Simulation summary

crystal	symmetry	system	functional	remark	result	measured
orthorhombic LaRu$_{2}$GeN	Cmcm, #63	-	EV93	-	density of states within about 0.2 eV of the Fermi level 0.480 states/eV per atom	-
MgZn2O3	P-3m1	(11-20) surface, 7.5 Å film	HISS	-	ionization potential 6.12 eV	-
MgBeSn2As4	I-4	(100) surface, 5.8 Å film	r2SCAN+D3(BJ)	-	electron affinity 4.27 eV	-
cubic Ca$_{3}$FeO$_{4}$	Pm$\bar{3}$m, #221	-	PBEsol	doubtful: the cell and its end members may not have kept one structure	energy of mixing from CaO and FeO in the Fm-3m structure 91.24 meV/atom	-
BaPbI	-	neutral I vacancy in a sheet, 24-atom cell	PBEsol	doubtful: the moment doesn't fit the electron count, so bands are partly filled on this k-mesh	theoretical gap between filled and empty levels 0.000 eV	-
tetragonal Hf$_{3}$Zr$_{2}$CN$_{4}$	I4mm, #107	-	HISS	-	density of states within about 0.2 eV of the Fermi level 0.229 states/eV per atom	-
monoclinic BiSO$_{3}$F(010) slab	P2$_{1}$/m, #11	t$_{film}$ = 14.2 Å	HSE06	-	theoretical band gap 4.29 eV	-
ditin trisulfide (Sn$_{2}$S$_{3}$)	-	neutral sulfur monovacancy (4-fold site) in a sheet, 30 atoms/cell	PBEsol	-	ionization potential 5.16 eV	-
tetragonal YGe(001) slab	I4$_{1}$/amd, #141	t$_{film}$ = 16.0 Å	HSE06	-	theoretical band gap 0.00 eV	bulk YGe (Cmcm): band gap = 0 eV (metallic, no gap)
infinite-layer CaCuO$_{2}$	-	-	r2SCAN+D3(BJ)	-	density of states within about 0.4 eV of the Fermi level 0.170 states/eV per atom	-
monoclinic CoPd$_{2}$	C2/m, #12	-	PBEsol+DMFT	-	largest lasting moment of a d shell in the paramagnet 1.779 μB; largest instantaneous moment of a d shell 1.968 μB	-
cubic TiNi$_{7}$	Fm$\bar{3}$m, #225	manganese substituting for titanium, 1/4 substitution	HISS	-	largest spin moment on one atom 4.231 μB	-